With GGA-PBE, we obtain for LaSe [Immm] a ρ_calc of 6.366 g/cm^3, a mean nearest-neighbour distance of 3.051 angstrom and an average distance between Se and its 6 nearest neighbours of 3.052 angstrom.
With HSE06@PBE, we obtain for a 2D slab of monoclinic Sb2S3 [C2/m] (1-layer slab) an electron affinity (EA) of 4.57 eV.
Calculations on C incorporated on the N sublattice (CN) (next to 4 Ta and 2 W) in orthorhombic TaWN2 [Pmm2] (1 of 16 replaced) with GGA-PBEsol yield an electronic density of states near the Fermi level (within about 0.4 eV) of 0.357 states/eV per atom.
Experimentally, PbTe (cubic, Fm-3m) has an electron affinity of 4.6 eV (298 K). With r2SCAN+rVV10, we obtain for a (110) slab of cubic PbTe [Fm-3m] (9.0 Å thin film) an electron affinity (EA) of 3.78 eV.
With GGA-PBEsol, we obtain for tetragonal Mn2ZnAl [P4/mmm] a lattice parameter a of 2.706 angstrom, a unit cell dimension c of 6.973 angstrom, a ρ_calc of 6.575 g/cm^3, a mean nearest-neighbour distance of 2.589 angstrom and a shortest nearest-neighbor distance of 2.588 angstrom.
Calculations on a 2D slab of Ta3CrTe4Se4 with GGA-PBE (remark: not the ground state) yield a total magnetic moment per atom of 0.20 Bohr magnetons per atom.
Calculations on P incorporated on the O sublattice (PO) (site 2 of 4) in trigonal RhPtO4 [P3m1] (1 of 16 replaced) with r2SCAN meta-GGA yield an electronic density of states near the Fermi level (within about 0.4 eV) of 0.498 states/eV per atom.
Calculations on a (100) slab of tetragonal HfO2 [P4_2/nmc] (3.6 Å thin film) with r2SCAN+D3(BJ)-ATM yield an IP of 6.43 eV.
With GGA-PBE, we obtain for a (100) slab of tetragonal CaAg2P2 [I4/mmm] (4.2 Å thin film) an E_vac − EF of 3.27 eV.
Calculations on trigonal VTeSe [P3m1] with PBE+D3(BJ) yield an electronic density of states near the Fermi level (within about 0.2 eV) of 0.591 states/eV per atom, an average band velocity magnitude at EF of 3.118 10⁵ m/s, a spin polarisation in the vicinity of the Fermi level of 1.59 % and a highest spin moment of any atom of 0.759 μB.
Calculations on tetragonal TiAu4 [I4/m] with r2SCAN meta-GGA yield a calculated band gap Eg of 0.00 eV.
With PET-OMAD-S (machine-learned potential), we obtain for cubic SiGeC4N8 [P-43m] a cell volume per atom of 22.2 Å³ per atom.
With r2SCAN+D3(BJ), we obtain for a neutral S monovacancy (VS) (next to 3 Mo) in trigonal NbMoS2Se2 [P3m1] (24-atom simulation cell) an average outward relaxation of the first-neighbor shell around the defect of -0.011 angstrom and a displacement d_max of the most displaced host atom of 0.083 angstrom.
With GGA-PBE, we obtain for rhombohedral Na2TaAsO6 [R-3] a Voigt–Reuss–Hill shear modulus of 95.41 GPa, a Young's modulus (Voigt–Reuss–Hill average) of 238.8 GPa, a single-crystal elastic constant C11 of 308.6 GPa, a single-crystal elastic constant C12 of 86.32 GPa, a single-crystal elastic constant C13 of 87.72 GPa and a single-crystal elastic constant C33 of 298.5 GPa.
With GGA-PBE, we obtain for a (100) slab of MnP-type PtSi (8.5 Å thin film) a mean nearest-neighbour distance of 2.406 angstrom, a film thickness t from the outermost nuclear positions of 7.465 angstrom and a shortest nearest-neighbor distance of 2.368 angstrom.
With PBE0@PBE, we obtain for a (100) slab of N-melilite (Y2Si3N4O3) (7.6 Å thin film) a calculated band gap Eg of 3.38 eV.